First-principles data

Q: What does DFT (LDA) give for a (010)-oriented surface of orthorhombic CaAg<sub>2</sub>GeF<sub>8</sub> (Cmmm, No. 65) (t<sub>film</sub> = 3.8 Å) (remark: doubtful: it includes the strain energy of another functional's geometry)?
A: The surface energy γ is 0.2 J/m2.

Q: What does optB86b-vdW give for the (11-20) surface of InBiSe2 (R3m) (8.4 Å film) (remark: doubtful: it includes the strain energy of another functional's geometry)?
A: The surface energy γ is 0.4 J/m2.

Task: estimate the HSE06+D3 result for a nanosheet of monoclinic SnTeS<sub>4</sub> (P2/m, No. 10) (number of layers: 4).
Answer: calculated E<sub>g</sub> (direct) 1.618 eV

Task: estimate the TM result for the (11-20) surface of Al2BP2As (P3m1) (7.4 Å film).
Answer: ionization energy 5.4 eV

Task: estimate the OFR2 result for Mo6PtAl (P-4m2).
Answer: N(E) within ~0.4 eV of E<sub>F</sub> 0.765 states/eV per atom

Q: What does optPBE-vdW give for a (010) slab of Au<sub>5</sub>Cu (~8 Å slab cut parallel to {11-20} of the hexagonal parent structure, with Li occupying the outermost Au sites)?
A: The work function is 3.2 eV.

Q: What does r²SCAN+D3(BJ)-ATM give for a C<sub>N</sub> center (next to 2 Hf and 4 Sc) in rhombohedral Sc<sub>5</sub>Hf<sub>3</sub>N<sub>8</sub> (R-3m, No. 166) (substitution level 1/16)?
A: The N(E) within ~0.4 eV of E<sub>F</sub> is 0.174 states/eV per atom.

Q: What does DFT-HSE06 give for a neutral v<sub>Au</sub> center (site 2 of 2) in hexagonal MgAu<sub>6</sub>In (P-6m2, No. 187) (24-site supercell, all Δμ = 0 relative to the elemental phases) (remark: doubtful: it includes the strain energy of another functional's geometry)?
A: The E<sub>form</sub> is 0.5 eV.

Q: What does SevenNet-l3i5 (machine-learned potential) give for a W<sub>Mo</sub> center in cubic TaNbMoCr (F-43m, No. 216) (substitution level 1/8)?
A: The substitution energy is 0.2 eV.

Q: What does TASK give for a (110)-oriented surface of tetragonal Ta<sub>2</sub>WMn (P4/mmm, No. 123) (t<sub>film</sub> = 6.6 Å)?
A: The magnetic moment is 0.5 μB per atom.

Task: estimate the DFT-PBEsol result for a neutral Sc<sub>Br</sub> center in cubic Fr<sub>2</sub>ScTlBr<sub>6</sub> (Fm-3m, No. 225) (periodic cell with 30 atoms).
Answer: net μ<sub>spin</sub> per cell 4 μ_B and largest local magnetic moment (spin contribution) 1.020 μ_B

Q: What does DFT-HSE06 give for a neutral v<sub>Nb</sub> center in hexagonal TiNbWN<sub>3</sub> (P-6, No. 174) (periodic cell with 36 atoms)?
A: The N(E) within ~0.4 eV of E<sub>F</sub> is 0.120 states/eV per atom.